We ran scalar-relativistic PBE0 on a single gas-phase pair of neutral Al and S atoms (head-on impact, CM-frame energies, lowest electronic state obtained) (remark: not checked against measurements) and found that its distance of closest approach at 1000 eV is 0.4032 angstrom and its distance of closest approach at 3000 eV is 0.2437 angstrom. When a single gas-phase pair of neutral H and P atoms (head-on impact, CM-frame energies, lowest electronic state obtained) is calculated with scalar-relativistic MP2 (remark: not checked against measurements), the distance of closest approach at 1000 eV is 0.1138 angstrom and the distance of closest approach at 3000 eV is 0.0518 angstrom. We ran scalar-relativistic Hartree-Fock on a single gas-phase pair of neutral S and Fe atoms (head-on impact, CM-frame energies, lowest electronic state obtained) (remark: not checked against measurements) and found that its distance of closest approach at 1000 eV is 0.4688 angstrom and its distance of closest approach at 3000 eV is 0.3119 angstrom. When a single gas-phase pair of neutral Sr and Tc atoms (head-on impact, CM-frame energies, lowest electronic state obtained) is calculated with scalar-relativistic Hartree-Fock (remark: not checked against measurements), the distance of closest approach at 3000 eV is 0.468 angstrom. We ran scalar-relativistic MP2 on a single gas-phase pair of neutral Si and Pb atoms (head-on impact, CM-frame energies, lowest electronic state obtained) (remark: not checked against measurements; lacks spin-orbit coupling, which matters here) and found that its distance of closest approach at 1 eV is 1.869 angstrom, its distance of closest approach at 3 eV is 1.770 angstrom, its distance of closest approach at 10 eV is 1.585 angstrom, its distance of closest approach at 30 eV is 1.351 angstrom and its distance of closest approach at 100 eV is 1.072 angstrom. We ran scalar-relativistic r2SCAN on an isolated pair of neutral F and Lu atoms (lowest electronic state found, head-on collision, by centre-of-mass energy) (remark: not checked against measurements) and found that its distance of closest approach at 1 eV is 1.393 angstrom, its distance of closest approach at 3 eV is 1.356 angstrom, its distance of closest approach at 10 eV is 1.260 angstrom, its distance of closest approach at 30 eV is 1.103 angstrom, its distance of closest approach at 100 eV is 0.882 angstrom and its distance of closest approach at 300 eV is 0.687 angstrom. When a single gas-phase pair of neutral I and Ta atoms (head-on impact, CM-frame energies, lowest electronic state obtained) is calculated with scalar-relativistic MP2 (remark: not checked against measurements; lacks spin-orbit coupling, which matters here; less sure, as one determinant describes the pair poorly), the distance of closest approach at 1 eV is 2.025 angstrom and the distance of closest approach at 3 eV is 1.944 angstrom. When a single gas-phase pair of neutral As and Cs atoms (head-on impact, CM-frame energies, lowest electronic state obtained) is calculated with scalar-relativistic LDA (remark: not checked against measurements), the distance of closest approach at 1000 eV is 0.673 angstrom and the distance of closest approach at 3000 eV is 0.4741 angstrom. When a single gas-phase pair of neutral Au and Pb atoms (head-on impact, CM-frame energies, lowest electronic state obtained) is calculated with scalar-relativistic MP2 (remark: not checked against measurements), the distance of closest approach at 300 eV is 1.067 angstrom. When a single gas-phase pair of neutral Be and Te atoms (head-on impact, CM-frame energies, lowest electronic state obtained) is calculated with scalar-relativistic ωB97M-V (remark: not checked against measurements), the distance of closest approach at 1 eV is 1.624 angstrom, the distance of closest approach at 3 eV is 1.534 angstrom, the distance of closest approach at 10 eV is 1.351 angstrom, the distance of closest approach at 30 eV is 1.102 angstrom, the distance of closest approach at 100 eV is 0.811 angstrom and the distance of closest approach at 300 eV is 0.589 angstrom. We ran scalar-relativistic CCSD(T) on an isolated pair of neutral B and Ge atoms (lowest electronic state found, head-on collision, by centre-of-mass energy) (remark: not checked against measurements) and found that its distance of closest approach at 1 eV is 1.478 angstrom, its distance of closest approach at 3 eV is 1.393 angstrom, its distance of closest approach at 10 eV is 1.223 angstrom, its distance of closest approach at 30 eV is 0.995 angstrom, its distance of closest approach at 100 eV is 0.727 angstrom and its distance of closest approach at 300 eV is 0.527 angstrom. When a single gas-phase pair of neutral Ca and Cu atoms (head-on impact, CM-frame energies, lowest electronic state obtained) is calculated with scalar-relativistic ωB97M-V (remark: not checked against measurements), the distance of closest approach at 1000 eV is 0.512 angstrom and the distance of closest approach at 3000 eV is 0.3437 angstrom. We ran scalar-relativistic PBE0 on an isolated pair of neutral Ne and Lu atoms (lowest electronic state found, head-on collision, by centre-of-mass energy) (remark: not checked against measurements) and found that its distance of closest approach at 1 eV is 2.077 angstrom, its distance of closest approach at 3 eV is 1.758 angstrom, its distance of closest approach at 10 eV is 1.472 angstrom, its distance of closest approach at 30 eV is 1.218 angstrom, its distance of closest approach at 100 eV is 0.934 angstrom and its distance of closest approach at 300 eV is 0.710 angstrom. We ran scalar-relativistic LDA on a single gas-phase pair of neutral Ag and Hg atoms (head-on impact, CM-frame energies, lowest electronic state obtained) (remark: not checked against measurements) and found that its distance of closest approach at 1 eV is 2.127 angstrom, its distance of closest approach at 3 eV is 1.990 angstrom, its distance of closest approach at 10 eV is 1.775 angstrom, its distance of closest approach at 30 eV is 1.543 angstrom, its distance of closest approach at 100 eV is 1.263 angstrom and its distance of closest approach at 300 eV is 1.005 angstrom. When an isolated pair of neutral Na and Cu atoms (lowest electronic state found, head-on collision, by centre-of-mass energy) is calculated with scalar-relativistic MP2 (remark: not checked against measurements), the distance of closest approach at 3000 eV is 0.2814 angstrom. We ran scalar-relativistic PBE0 on a single gas-phase pair of neutral He and Lu atoms (head-on impact, CM-frame energies, lowest electronic state obtained) (remark: not checked against measurements) and found that its distance of closest approach at 1 eV is 1.804 angstrom, its distance of closest approach at 3 eV is 1.501 angstrom, its distance of closest approach at 10 eV is 1.204 angstrom, its distance of closest approach at 30 eV is 0.932 angstrom, its distance of closest approach at 100 eV is 0.660 angstrom and its distance of closest approach at 300 eV is 0.4653 angstrom.